First-principles data

Task: estimate the r2SCAN+rVV10 with HSE06 band edges result for a Cd-on-Sn antisite (Cd_Sn) in chalcopyrite CdSnAs2 (in the growth that favours it most) (remark: further charges may be stable).
Answer: energy of formation for net charge -1 with the electron chemical potential at the VBM 1.49 eV and energy of formation for net charge -2 with the electron chemical potential at the VBM 1.64 eV